Calculated properties

Task: estimate the PET-MAD-S 1.6 (machine-learned potential) result for the (010) surface of WRuP2 [Pmn21] (5.8 Å thin film).
Answer: surface formation energy 2.4 J m-2

When Ag (Fm-3m) is measured, the mean surface energy is 1.1 J/m² (at the melting point).
Q: What does LDA give for the (0001) surface of 4H-Ag (4.7 Å thin film) (remark: doubtful: it includes the strain energy of another functional's geometry)?
A: The surface formation energy is 1.2 J m-2.

Q: What does PBEsol give for the (110) surface of RhPd [P4/mmm] (9.6 Å film)?
A: The surface formation energy is 2.3 J m-2.

Q: What does r2SCAN+D3(BJ) give for the (100) surface of alpha-MgH2 (11.3 Å thin film) (remark: doubtful: it includes the strain energy of another functional's geometry)?
A: The surface formation energy is 0.8 J m-2.

Task: estimate the r2SCAN result for the (100) surface of YRu2Si2 [I4/mmm] (4.1 Å thin film) (remark: doubtful: it includes the strain energy of another functional's geometry).
Answer: surface formation energy 2.4 J m-2

Q: What does r2SCAN give for the (010) surface of HfNiGeSi [P21/m] (3.7 Å thin film) (remark: doubtful: it includes the strain energy of another functional's geometry)?
A: The surface formation energy is 1.7 J m-2.

Q: What does PET-OMat-S (machine-learned potential) give for the (111) surface of Cs2TaCl6 [Fm-3m] (6.1 Å thin film)?
A: The surface formation energy is 0.0 J m-2.

Q: What does PBEsol give for the (010) surface of CoNiGeSi [Pmc21] (5.8 Å film)?
A: The surface formation energy is 2.4 J m-2.

Q: What does PBE+U give for the (100) surface of CdMnTe2 [Pmn21] (9.2 Å thin film) (remark: not the ground state; doubtful: it includes the strain energy of another functional's geometry)?
A: The surface formation energy is 0.2 J m-2.

Task: estimate the MACE-MPA-0 (machine-learned potential) result for the (101) surface of CuO [P42/mmc] (7.6 Å film).
Answer: surface formation energy 0.5 J m-2

Task: estimate the PET-OMAD-S (machine-learned potential) result for the (11-20) surface of RuIr [P-6m2] (6.8 Å thin film).
Answer: surface formation energy 3.5 J m-2

Q: What does PBEsol give for the (110) surface of FeNiB [Fmmm] (3.6 Å thin film)?
A: The surface formation energy is 2.7 J m-2.

Q: What does PBEsol give for the (001) surface of MnTe2 [Pa-3] (12.6 Å film)?
A: The surface formation energy is 0.6 J m-2.

Q: What does MACE-MPA-0+D3(BJ) (machine-learned potential) give for the (10-10) surface of wurtzite CuCl [P63mc] (9.9 Å thin film)?
A: The surface formation energy is 0.1 J m-2.

Q: What does EAM (force field) give for the (11-20) surface of AgCu [R-3m] (5.5 Å thin film)?
A: The surface formation energy is 1.3 J m-2.

Task: estimate the r2SCAN result for the (100) surface of NbTi [Cmmm] (9.7 Å thin film) (remark: doubtful: it includes the strain energy of another functional's geometry).
Answer: surface formation energy 2.0 J m-2

Task: estimate the revPBE+D3(BJ) result for the (001) surface of rock salt InN (13.9 Å thin film).
Answer: surface formation energy 1.4 J m-2

Task: estimate the PBE result for the (10-10) surface of Na2AgSn [P63/mmc] (12.6 Å thin film).
Answer: surface formation energy 0.5 J m-2

Task: estimate the PBEsol result for the (11-20) surface of PdAuCuSn2 [P3m1] (4.4 Å thin film).
Answer: surface formation energy 0.8 J m-2

Task: estimate the MACE-MPA-0 (machine-learned potential) result for the (10-10) surface of Hf2ZrC3 [P-3m1] (11.4 Å thin film).
Answer: surface formation energy 3.6 J m-2

Task: estimate the PBE+D3 result for the (100) surface of SnSiO4 [Pmn21] (8.9 Å thin film) (remark: doubtful: it includes the strain energy of another functional's geometry).
Answer: surface formation energy 1.4 J m-2

Task: estimate the PET-OMat-S (machine-learned potential) result for the (001) surface of monoclinic Ag2CO3 (9.8 Å thin film).
Answer: surface formation energy 0.3 J m-2

Q: What does PBEsol+D3 give for the (100) surface of InGaAlAs3 [Imm2] (8.2 Å thin film) (remark: doubtful: it includes the strain energy of another functional's geometry)?
A: The surface formation energy is 0.8 J m-2.

Q: What does PBE+rVV10L give for the (010) surface of PtNiGe2 [P21/m] (5.4 Å thin film) (remark: doubtful: it includes the strain energy of another functional's geometry)?
A: The surface formation energy is 1.5 J m-2.